Within HSE06, LaSbO₄(001) (I4₁/a, no. 88) (11.6 Å thin film) is found to have an EA of 3.66 eV.